First-principles data

| Compound | Space group | System | Theory | Remark | V/N [A^3/atom] |
|---|---|---|---|---|---|
| Zr₂NiAu | No. 26 | - | HSE06 | - | 18.5 |
| Hf3Fe | Pnma | - | MS0 | - | 18.8 |
| LiTiRhSn | No. 216 | - | HSE06 | - | 15.1 |
| MnFe₂Ni | No. 123 | - | r2SCAN+rVV10 | doubtful | 12.0 |
| MgPbSe₂ | No. 122 | - | LDA | - | 31.2 |
| Na₃TaSe₄ | No. 121 | - | r2SCAN | - | 32.0 |
| Cd₄SSe₃ | No. 38 | - | r2SCAN | - | 28.1 |
| HfMn₂Ni₉ | No. 123 | -1.5% uniaxial strain along [100] | PET-OMat-S (machine-learned potential) | - | 11.8 |